{"formula": "OH-terminated β-Ga2O3(010) with 5.8 terminal OH/nm² plus 5.8 bridging OH/nm²", "case": "reaction O-H* + GaMe2(OiPr) → O-GaMe(OiPr)* + CH4 (first ligand exchange), 1.37 nm² slab cell", "xc": "r2SCAN+rVV10", "remark": "a surface atom is also pulled from its site; other bonds change too", "Ga-O bond length of the newly formed bond in the product [Å]": 2.14}